First-principles data

formula & system & functional & remark & result \\
\hline
elementary step AlH$_3$I* → AlH$_2$I* + H* on the Al/Cu-terminated θ-CuAl$_2$(101) surface & - & rev-vdW-DF2 & this method missed its lab check; no saddle was found on the path & barrier along the proposed path, relative to the adsorbed reactant 0.11 eV \\
reaction HfCp(NH)Cl2* → Hf(HCl)CpNCl* on Hf/N-terminated HfN(100) & - & optB88-vdW//rev-vdW-DF2 & the same calculation in rev-vdW-DF2 missed its lab check; no saddle, and the path may rise further & barrier along the proposed path, relative to the adsorbed reactant 3.19 eV \\
Si$_2$H$_6$* → SiH$_3$SiH$_2$* + H* on the Si-terminated TaSi$_2$(10$\bar{1}$2) surface with 7.9 CH$_3$O/nm² preadsorbed & 1.53 nm² cell & r²SCAN+rVV10//rev-vdW-DF2 & the same calculation in rev-vdW-DF2 missed its lab check on clean surfaces' barriers; the surface itself rearranges; the layer rearranges into a lower form than its reference; an adsorbed state may be short-lived; it may split as it lands; the layer has a lower arrangement that the search missed; counts from the reactant's rearranged layer; the top may be too high, as its layer is in a higher form than the reactant's; the search may have missed a lower arrangement of the layer; may include a further rebuilding of the surface; the barrier may be far too high, as the top wasn't joined to the reactant; no saddle, as the path falls straight to the products & barrier along the proposed path, relative to the adsorbed reactant 0.56 eV \\
the reaction SiH3Cl* → SiH3* + Cl* on Ni-terminated δ-Ni2Si(100) (axes b < a < c) precovered with 5.7 CO per nm² & 1.05 nm² cell & rev-vdW-DF2 & this method missed its lab check on clean surfaces' barriers; the layer rearranges into a higher form than its reference, and a lower one may exist; it may split as it lands; the barrier may be too high, as the path starts above the reactants' lowest state; no saddle was found on the path & barrier along the proposed path, relative to the adsorbed reactant 0.88 eV \\
surface reaction BI$_3$_ads → BI$_2$_ads + I_ads on single-crystal Mo(110) & - & optB88-vdW//rev-vdW-DF2 & the same calculation in rev-vdW-DF2 missed its lab check; no saddle, as the path falls straight to the products; a reactant or product has no intact minimum; further bonds break past the saddle & barrier along the proposed path, relative to the adsorbed reactant 0.01 eV; maximum energy along the proposed reaction path, relative to the gas-phase reactant -1.48 eV \\
SiH$_3$CH$_3$* → SiH$_2$CH$_3$* + H* on Si-terminated PtSi(011) (b < a < c) with 17.7 Pt nm⁻² preadsorbed & 1.58 nm² cell & optB88-vdW//rev-vdW-DF2 & the same calculation in rev-vdW-DF2 missed its lab check on clean surfaces' barriers; an adsorbed state may be short-lived; it may split as it lands; no saddle was found on the path & barrier along the proposed path, relative to the adsorbed reactant 0.00 eV \\
elementary step RhF$_6$* → F* + RhF$_5$* on an Si-terminated MnP-type RhSi(011) slab (lattice setting b < a < c) carrying 12.6 preadsorbed Si per nm² & 1.58 nm² cell & rev-vdW-DF2 & this method missed its lab check on clean surfaces' barriers; the surface itself rearranges; the layer rearranges into a higher form than its reference, and a lower one may exist; an adsorbed state may be short-lived; it may split as it lands; the search may have missed a lower arrangement of the layer; no saddle was found on the path; further bonds break past the saddle & barrier along the proposed path, relative to the adsorbed reactant 0.00 eV \\
reaction Sc(Me-amd)3* → Sc(Me-amd)2* + Me-amd* on Al/Sc-terminated Al3Sc(111) precovered with 6.9 CH3 per nm² & 2.03 nm² cell, Me-amd: N,N'-dimethylacetamidinate & r²SCAN+rVV10//rev-vdW-DF2 & the same calculation in rev-vdW-DF2 missed its lab check on clean surfaces' barriers; the layer rearranges into a higher form than its reference, and a lower one may exist; no saddle, and the path may rise further & barrier along the proposed path, relative to the adsorbed reactant 1.19 eV; maximum energy along the proposed reaction path, relative to the gas-phase reactant 0.26 eV \\